* reaction MoCl4(g) + 2 H2O(g) → Mo(s) + O2(g) + 4 HCl(g): ωB97M(2) with measured sublimation enthalpies (remark: the same calculation in ωB97M-V missed its lab check) enthalpy change of the reaction at 298 K 4.56 eV